First-principles data

HISS predicts that a single oxygen vacancy with an added NH unit near the amorphous HfO2/amorphous In2O3 heterointerface (5.4 Å into the amorphous HfO2 from interface 1) (remark: one site in one model; shallow levels aren't counted; the passivant doesn't stay bonded at the defect; a nearby site is lower; a lower state of another sort isn't counted; includes a wider rearrangement of the stack) has a stable charge state q at EF = EV (amorphous In2O3) of 4 e and a stable charge state at the CBM of amorphous In2O3 of 0.00 e.